Calculated properties

When trigonal ZrTiSnS6 in P3m1 is calculated with HSE06+D3(BJ), the computed smallest direct gap is 1.199 eV, the shear modulus (Hill average) is 32.14 GPa, the Young's modulus (Hill average) is 78.33 GPa, the elastic constant C11 is 155.0 GPa, the elastic constant C12 is 33.48 GPa and the elastic constant C13 is 13.09 GPa. We ran HSEsol+SOC on tetragonal MgLaPt in P4/nmm and found that its computed band gap is 0.00 eV.